Simulation summary

Si vacancy with added 3 H near the interface of SiO₂ on Si₀.₇₅Ge₀.₂₅(001) strained to Si, 3.5 Å from interface 1 on the Si₀.₇₅Ge₀.₂₅ side
functional: HISS
remark: one site in one model; shallow levels aren't counted
q(E_F = E_VBM), Si₀.₇₅Ge₀.₂₅: 0.00 e
equilibrium charge state with E_F at the conduction band edge of Si₀.₇₅Ge₀.₂₅: -1 e

Ni on Si's site near the interface of pseudomorphic Si0.75Ge0.25 on Si(001), distance from interface 1 into Si₀.₇₅Ge₀.₂₅ = 2.1 Å, 4 bonds to Si
functional: TASK
remark: one site in one model; shallow levels aren't counted
q(E_F = E_VBM), Si₀.₇₅Ge₀.₂₅: 0.00 e
equilibrium charge state with E_F at the conduction band edge of Si₀.₇₅Ge₀.₂₅: -2 e

interstitial H defect in the near-interface region of a HfO₂/SiO₂/Si₀.₇₅Ge₀.₂₅(001) stack with the Si₀.₇₅Ge₀.₂₅ strained to match Si, 0.3 Å into the amorphous SiO2 from interface 4, the lower (001) face of Si0.75Ge0.25 against SiO2, bonded to 1 O at charge +1, bonded to 1 Si at charge -1
functional: hybrid DFT (HSE06)
remark: one site in one model; shallow levels aren't counted; its depth differs with its charge
q(E_F = E_VBM), Si₀.₇₅Ge₀.₂₅: 1 e
equilibrium charge state with E_F at the conduction band edge of Si₀.₇₅Ge₀.₂₅: -1 e